Computed values

We ran HSE06 on the Se_Si defect (site 1 of 2) in keatite (SiO2) (1 in every 12 substituted) and found that its theoretical largest energy gap near the Fermi level is 5.724 eV and its theoretical energy gap between occupied and unoccupied states is 5.724 eV. As measured, undoped SiO2 (α-quartz, P3121) has a band gap of 8.9 eV.
We ran r2SCAN on the Hg_Cd defect in Bi2CdK2Rb2 [R-3m, rhombohedral] (1 in every 4 substituted) and found that its theoretical largest energy gap near the Fermi level is 0.676 eV and its theoretical energy gap between occupied and unoccupied states is 0.676 eV.
When 4H-SiC is calculated with PBEsol+D3(BJ), the theoretical largest energy gap near the Fermi level is 2.109 eV and the theoretical energy gap between occupied and unoccupied states is 2.109 eV. When it is measured, the band gap is 3.2 eV (4H, 300 K).
When a free-standing 2D crystal of CoMn2O6 is calculated with HSE06, the theoretical largest energy gap near the Fermi level is 2.972 eV, the theoretical energy gap between occupied and unoccupied states is 2.972 eV and the maximum atom-resolved spin moment is 2.794 Bohr magnetons.